DFT results

According to r2SCAN+DMFT at 600 K with a fixed double counting, MnFeB3 (space group #63) has a T_vis of a 10 nm metal film from DMFT of 27 %, an energy gap of the paramagnetic phase in the DMFT optical-response calculation of 0.0 eV, a DMFT optical conductivity integrated up to 0.5 eV, normalized to the band-structure value of 70 %, an optical absorption coefficient α at λ = 5000 nm (DMFT) of 26.4 per μm, a DMFT reflectance at 5000 nm of 83 % and an α_sol (flat surface, DMFT) of 45 %.
At the r2SCAN+DMFT at 600 K with a fixed double counting level, Co2Al3 (space group #139) shows a T_vis of a 10 nm metal film from DMFT of 27 %, an energy gap of the paramagnetic phase in the DMFT optical-response calculation of 0.0 eV, a DMFT optical conductivity integrated up to 0.5 eV, normalized to the band-structure value of 81 %, an optical absorption coefficient α at λ = 5000 nm (DMFT) of 31.5 per μm, a DMFT reflectance at 5000 nm of 87 % and an α_sol (flat surface, DMFT) of 50 %.